r2SCAN ΔSCF on r2SCAN+rVV10 geometries predicts that a surface Al atom (bonded to 6 O; 0.6 Å below the adsorbate-free surface's top heavy atom) beside intact adsorbed AlEt3 on bare α-Al2O3 (0001) substrate (coverage 0.73 per nm²) (remark: its lab check passed, but had no case like this; its calibration, in a metal, may not carry over; at best metastable, as a reacted form is lower) has a core-level Al 2p3/2 binding energy (from the vacuum level of the adsorbate-free surface, calibrated to one measured line) of 78.70 eV. r2SCAN ΔSCF on r2SCAN+rVV10 geometries predicts that a surface Al atom (bonded to 8 Ni and 6 Al; 2.1 Å below the surface's top heavy atom; one of 8 alike) of clean (110) surface of NiAl (remark: its lab check passed, but had no case like this; its calibration, in a metal, may not carry over) has a core-level Al 2p3/2 binding energy (from the Fermi level, calibrated to one measured line) of 72.27 eV. RPBE ΔSCF on r2SCAN+rVV10 geometries predicts that a surface Al atom (bonded to 6 Ru and 3 Al, and to Cl of the adsorbate; level with the adsorbate-free surface's top heavy atom; one of 2 alike) beside reacted GeCl4 (split into ClGe (on Ru) and 3 × Cl (on Al and Ru)) on clean (110) surface of RuAl (coverage 1.00 per nm²) (remark: its lab check passed, but had no case like this; its calibration, in a metal, may not carry over; other products may be lower) has a core-level Al 2p3/2 binding energy (from the Fermi level, calibrated to one measured line) of 72.38 eV.